Simulation summary

Scandium replacing aluminum (site 1 of 2) in D022 TiAl3 (I4/mmm) (substitution level 1/27) was studied in optB88-vdW, where its average DOS within approximately ±0.4 eV of the Fermi level equals 0.521 states/eV per atom.

Iron replacing cobalt in PuCo2 (Fd-3m) (substitution level 1/16) was studied in DFT (LDA) (remark: doubtful), where its average DOS within approximately ±0.4 eV of the Fermi level equals 2.315 states/eV per atom, its DOS spin polarization near E_F equals 68.79 %, its total spin magnetic moment of the cell equals 26.18 μB and its largest local spin magnetic moment μ_spin equals 4.353 μB.

Neutral tungsten on the selenium site (next to 2 Ta and 1 W) in TaWSe4 (Pmma) (supercell size: 24 atoms) was studied in DFT (r2SCAN), where its average DOS within approximately ±0.4 eV of the Fermi level equals 0.292 states/eV per atom.

Co4InS8 (F-43m) was studied in DFT (r2SCAN), where its average DOS within approximately ±0.4 eV of the Fermi level equals 0.652 states/eV per atom.

Germanium replacing arsenic in BaCu6As2 (P4/mmm) (12.5% Ge substitution) was studied in DFT (PBEsol), where its average DOS within approximately ±0.4 eV of the Fermi level equals 0.318 states/eV per atom.

Within DFT (r2SCAN), TiMo3Se8 (Pmm2) is found to have an average DOS within approximately ±0.4 eV of the Fermi level of 0.324 states/eV per atom.

Arsenic replacing germanium in PdPtGe (P63mc) (substitution level 1/12) was studied in DFT (r2SCAN), where its average DOS within approximately ±0.4 eV of the Fermi level equals 0.329 states/eV per atom.

Within DFT (PBEsol), a neutral Si vacancy (4-fold site) in Sr2Au4InSi3 (P-4m2) (30-atom cell) is found to have an average DOS within approximately ±0.4 eV of the Fermi level of 0.443 states/eV per atom.

Within DFT (PBEsol), LaPt2Ni3 (P6/mmm) is found to have an average DOS within approximately ±0.4 eV of the Fermi level of 1.038 states/eV per atom, a DOS spin polarization near E_F of -15.18 %, a Voigt–Reuss–Hill shear modulus of 70.23 GPa, an isotropic Young's modulus in the Voigt–Reuss–Hill (VRH) scheme of 185.3 GPa, a largest local spin magnetic moment μ_spin of 0.259 μB and a Poisson's ratio (Hill) of 0.319.

Tantalum replacing iridium in D019 WIr3 (substitution level 1/18) was studied in DFT (PBEsol), where its average DOS within approximately ±0.4 eV of the Fermi level equals 0.593 states/eV per atom.

Manganese replacing tantalum in TaNb2MoC2 (P3m1) (substitution level 1/4) was studied in DFT (PBEsol), where its average DOS within approximately ±0.4 eV of the Fermi level equals 0.441 states/eV per atom, its DOS spin polarization near E_F equals 1.26 %, its total spin magnetic moment of the cell equals 1.695 μB and its largest local spin magnetic moment μ_spin equals 1.674 μB.

Neutral interstitial lithium in ordered InP0.875As0.125 (Pmmm) (supercell size: 32 atoms) was studied in DFT (PBEsol), where its average DOS within approximately ±0.4 eV of the Fermi level equals 0.441 states/eV per atom.

A neutral zinc-site vacancy in La2Zn2Al3 (P21/m) (supercell size: 28 atoms) was studied in DFT (LDA), where its average DOS within approximately ±0.4 eV of the Fermi level equals 0.686 states/eV per atom.

Within DFT (r2SCAN), chromium replacing vanadium in Sr3HfV2O9 (P-3m1) (substitution level 1/4) is found to have an average DOS within approximately ±0.4 eV of the Fermi level of 0.242 states/eV per atom, a DOS spin polarization near E_F of 57.44 %, a total spin magnetic moment of the cell of 4.99 μB and a largest local spin magnetic moment μ_spin of 2.342 μB.

Within hybrid DFT (HSE06), Mg3Y2Lu2Co2 (P2/m) is found to have an average DOS within approximately ±0.4 eV of the Fermi level of 0.542 states/eV per atom and an energy relative to the composition-weighted average of Mg3Y4Co2 and Mg3Lu4Co2 in their P2/m forms of 4.515 meV/atom.

Within DFT (r2SCAN), ruthenium replacing iron (site 2 of 2) in Mn3Fe4 (R3) (substitution level 1/20) (remark: doubtful) is found to have an average DOS within approximately ±0.4 eV of the Fermi level of 0.781 states/eV per atom, a DOS spin polarization near E_F of -36.56 %, a total spin magnetic moment of the cell of 82.3 μB and a largest local spin magnetic moment μ_spin of 3.735 μB.

Within DFT (r2SCAN), a neutral Cu vacancy (site 2 of 2) in AgCu2I4 (I-4) (35-atom cell) is found to have an average DOS within approximately ±0.4 eV of the Fermi level of 0.854 states/eV per atom.

Aluminum replacing arsenic in Ba4AsSe2 (Cmcm) (16.7% Al substitution) was studied in r2SCAN+D3(BJ)-ATM+SOC, where its average DOS within approximately ±0.4 eV of the Fermi level equals 0.544 states/eV per atom.

Within DFT (r2SCAN), Pd6Bi5AsSb2 (P1) (intermediate pair) is found to have an average DOS within approximately ±0.4 eV of the Fermi level of 0.440 states/eV per atom.

Within DFT (PBEsol), a neutral Nb vacancy in NbRuCoNi (Pmmm) (32-atom cell) is found to have an average DOS within approximately ±0.4 eV of the Fermi level of 1.087 states/eV per atom, a DOS spin polarization near E_F of -11.30 %, a total spin magnetic moment of the cell of 8.995 μB and a largest local spin magnetic moment μ_spin of 0.900 μB.

Ti substituting for Cr in CuInCr4S8 (F-43m) (1 in 8) was studied in DFT (r2SCAN), where its average DOS within approximately ±0.4 eV of the Fermi level equals 0.129 states/eV per atom, its DOS spin polarization near E_F equals -56.69 %, its total spin magnetic moment of the cell equals 20 μB and its largest local spin magnetic moment μ_spin equals 3.007 μB.

A neutral W-on-Ti antisite in TiW2 (I4/mmm) (27-atom cell) was studied in hybrid DFT (HSE06), where its average DOS within approximately ±0.4 eV of the Fermi level equals 0.743 states/eV per atom.

Within N12, Hf4SnAsN2 (P-6m2) (remark: doubtful) is found to have an average DOS within approximately ±0.4 eV of the Fermi level of 0.372 states/eV per atom.

A neutral silver-site vacancy in Au2Ag (I41/amd) (supercell size: 24 atoms) was studied in DFT (r2SCAN), where its average DOS within approximately ±0.4 eV of the Fermi level equals 0.294 states/eV per atom.

Within DFT (r2SCAN), copper replacing iridium in Ti6IrBi (Pm-3) (substitution level 1/4) is found to have an average DOS within approximately ±0.4 eV of the Fermi level of 1.009 states/eV per atom.

Within DFT (PBEsol), oxygen replacing carbon (site 4 of 5) in Ta5TiC5Si (Cm) (10% O substitution) is found to have an average DOS within approximately ±0.4 eV of the Fermi level of 0.350 states/eV per atom.

Within DFT (r2SCAN), MoCuAl4 (I4/mmm) is found to have an average DOS within approximately ±0.4 eV of the Fermi level of 0.163 states/eV per atom.

Within hybrid DFT (HSE06), nickel replacing palladium (next to 12 Cu) in Pd3Cu7 (P-1) (substitution level 1/9) is found to have an average DOS within approximately ±0.4 eV of the Fermi level of 0.229 states/eV per atom.

A neutral scandium-site vacancy (8-fold site) in Sc4PdAg3 (P4/mmm) (supercell size: 32 atoms) was studied in MS-B86bl, where its average DOS within approximately ±0.4 eV of the Fermi level equals 0.777 states/eV per atom.

Within DFT (r2SCAN), neutral rhodium on the germanium site (site 1 of 4) in RhPd3Ge4 (Pm) (supercell size: 32 atoms) is found to have an average DOS within approximately ±0.4 eV of the Fermi level of 0.404 states/eV per atom.

Within r2SCAN+SOC, ScCuIn (P63/mmc) is found to have an average DOS within approximately ±0.4 eV of the Fermi level of 0.649 states/eV per atom.

AgRa2ReS4O2 (I4/mmm) was studied in SCAN, where its average DOS within approximately ±0.4 eV of the Fermi level equals 0.322 states/eV per atom.